Compound, Space group, Case, Method, Remark, Overall reaction energy per atom removed [eV]
"fluorinated bixbyite In2O3(111), with 3.4 F per nm²", -, "reaction In* + 3 F* + Hacac(g) → In vacancy + InF2(acac)(g) + HF(g) at a top In atom (originally bonded to 3 O and 3 F), 1.78 nm² cell", ωB97M-V//r2SCAN+rVV10, r2SCAN+rVV10 missed its lab check on which materials etch, 5.68
clean (100) surface of NiO, -, "reaction Ni* + 2 Hacnac(g) → Ni vacancy holding 2 H + Ni(acnac)2(g) (acnac = 4-iminopent-2-en-2-olate) at a top Ni atom (originally bonded to 5 O), cell area 1.38 nm²", HSE06-D3(BJ)//r2SCAN+rVV10, r2SCAN+rVV10 missed its lab check on which materials etch, 0.11
CaF2(111), -, "reaction Ca* + 2 F* + 2 Sn(acac)2(g) → Ca vacancy + Ca(acac)2(g) + 2 SnF(acac)(g) at a top Ca atom (originally bonded to 7 F), 1.52 nm² cell", rev-vdW-DF2//r2SCAN+rVV10, r2SCAN+rVV10 missed its lab check on which materials etch, 4.40
5-fold site of α-AlF3(01-12), -, "reaction Al* + 3 F* + 2 SiBr4(g) → Al vacancy + AlFBr2(g) + 2 SiFBr3(g) at a top Al atom (originally bonded to 5 F), cell area 1.92 nm²", HSE06-D3(BJ)//r2SCAN+rVV10, r2SCAN+rVV10 missed its lab check on which materials etch, 4.69
ZrF4 bulk phase, C2/c, "etch reaction ZrF4(s) + 3 H(Me2amd)(g) → ZrF(Me2amd)3(g) + 3 HF(g) (Me2amd = N,N'-dimethylacetamidinate)", HSE06-D3(BJ)//r2SCAN+rVV10, only r2SCAN+rVV10 has a lab check's verdict, 3.59
ZnO bulk phase, P63mc, etch reaction ZnO(s) + 2 HCl(g) + pyridine(g) → ZnCl2(py)(g) + H2O(g) (py = pyridine), RPBE//r2SCAN+rVV10, only r2SCAN+rVV10 has a lab check's verdict, -1.57
NiF2 bulk phase, P42/mnm, etch reaction NiF2(s) + Hhfac(g) → NiF(hfac)(g) + HF(g), RPBE//r2SCAN+rVV10, only r2SCAN+rVV10 has a lab check's verdict, 1.05
MgO bulk phase, Fm-3m, etch reaction MgO(s) + 2 Hhfac(g) → Mg(hfac)2(g) + H2O(g), RPBE//r2SCAN+rVV10, only r2SCAN+rVV10 has a lab check's verdict, -0.56
HfF4 bulk phase, C2/c, etch reaction HfF4(s) + 2 HI(g) → HfF2I2(g) + 2 HF(g), HSE06-D3(BJ)//r2SCAN+rVV10, only r2SCAN+rVV10 has a lab check's verdict, 2.83
(110) facet of MgF2, -, "reaction Mg* + 2 F* + 2 SiH4(g) → Mg vacancy + MgH2(g) + 2 SiH3F(g) at a top Mg atom (originally bonded to 5 F), cell area 1.58 nm²", HSE06-D3(BJ)//r2SCAN+rVV10, r2SCAN+rVV10 missed its lab check on which materials etch, 7.11
m-HfO2(-111) chlorinated to 9.2 Cl per nm², -, "reaction Hf* + 4 Cl* + 2 Htfac(g) → Hf vacancy + HfCl2(tfac)2(g) + 2 HCl(g) (tfac = trifluoroacetylacetonate) at a top Hf atom (originally bonded to 4 O and 3 Cl), cell area 1.31 nm²", r2SCAN+rVV10, this method missed its lab check on which materials etch; includes the strain of a crowded layer; may include a rearrangement of the surface, 0.60
δ-phase ZnCl2(100), -, "reaction Zn* + 2 Cl* + CH3CN(g) → Zn vacancy + ZnCl2(CH3CN)(g) at a top Zn atom (originally bonded to 4 Cl), cell area 1.82 nm²", RPBE//r2SCAN+rVV10, not checked against measurements, 0.82
"fluorinated α-Al2O3(0001), with 15.3 F per nm²", -, "reaction Al* + 3 F* + 2 SiCl4(g) → Al vacancy + AlFCl2(g) + 2 SiFCl3(g) at a top Al atom (originally bonded to 3 O and 3 F), 1.37 nm² cell", ωB97M-V//r2SCAN+rVV10, r2SCAN+rVV10 missed its lab check on which materials etch, 4.06
bulk LaF3, P-3c1, etch reaction LaF3(s) + 2 NMe3(g) → LaF3(NMe3)2(g), RPBE//r2SCAN+rVV10, only r2SCAN+rVV10 has a lab check's verdict, 1.19
bulk CuCl2, C2/m, etch reaction CuCl2(s) + 2 PMe3(g) → CuCl2(PMe3)2(g), r2SCAN+rVV10, -, -1.07
fluorinated (110) surface of rutile SnO2 bearing 9.3 F atoms per nm², -, "reaction Sn* + 4 F* + 2 Hacac(g) → Sn vacancy + SnF2(acac)2(g) + 2 HF(g) at a top Sn atom (originally bonded to 5 O and 1 F), cell area 1.29 nm²", ωB97M-V//r2SCAN+rVV10, r2SCAN+rVV10 missed its lab check on which materials etch; sensitive to the slab's thickness, 4.92
amorphous HfF4, -, "reaction Hf* + 4 F* + Sn(acac)2(g) → Hf vacancy + HfF3(acac)(g) + SnF(acac)(g) at a top Hf atom (originally bonded to 6 F), cell area 1.39 nm²", ωB97M-V//r2SCAN+rVV10, r2SCAN+rVV10 missed its lab check on which materials etch; one site of one small amorphous model, 2.53
(100) facet of LiF, -, "reaction Li* + F* + HNMe2(g) → Li vacancy + Li(NMe2)(g) + HF(g) at a top Li atom (originally bonded to 5 F), cell area 1.18 nm²", ωB97M-V//r2SCAN+rVV10, r2SCAN+rVV10 missed its lab check on which materials etch, 5.80
fivefold-coordinated site on GaF3(01-12), -, "reaction Ga* + 3 F* + 2 SiCl4(g) → Ga vacancy + GaFCl2(g) + 2 SiFCl3(g) at a top Ga atom (originally bonded to 5 F), cell area 2.01 nm²", HSE06-D3(BJ)//r2SCAN+rVV10, r2SCAN+rVV10 missed its lab check on which materials etch, 2.44
SnF4(001), -, "reaction Sn* + 4 F* + 4 Hhfac(g) → Sn vacancy + Sn(hfac)4(g) + 4 HF(g) at a top Sn atom (originally bonded to 6 F), 1.65 nm² cell", r2SCAN+rVV10, this method missed its lab check on which materials etch, 4.12
"fluorinated (010)-oriented beta-phase Ga2O3, fluorine areal density 11.6×10¹⁴ cm⁻²", -, "reaction Ga* + 3 F* + Hacac(g) → Ga vacancy + GaF2(acac)(g) + HF(g) at a top Ga atom (originally bonded to 3 F and 2 O), cell area 1.37 nm²", HSE06-D3(BJ)//r2SCAN+rVV10, "r2SCAN+rVV10 missed its lab check on which materials etch; the surface is metastable, as it has a lower form", 3.28
CdF2 bulk phase, Fm-3m, etch reaction CdF2(s) + HCl(g) → CdFCl(g) + HF(g), HSE06-D3(BJ)//r2SCAN+rVV10, only r2SCAN+rVV10 has a lab check's verdict, 2.02
"fluorinated monoclinic ZrO2(-111), with 18.0 F per nm²", -, "reaction Zr* + 4 F* + 2 PMe3(g) → Zr vacancy + ZrF4(PMe3)2(g) at a top Zr atom (originally bonded to already come out onto the surface, 6.4 Å from its site, and has 6 F), in a rebuilt form of the surface, 1.33 nm² cell", ωB97M-V//r2SCAN+rVV10, "not checked against measurements; the surface has many rebuilt forms, and lower ones may exist; the surface is metastable, as it has a lower form", 0.96
(10-14) facet of MnCl2, -, "reaction Mn* + 2 Cl* + Hacac(g) → Mn vacancy + MnCl(acac)(g) + HCl(g) at a top Mn atom (originally bonded to 5 Cl), cell area 1.58 nm²", ωB97M-V//r2SCAN+rVV10, r2SCAN+rVV10 missed its lab check on which materials etch, 2.84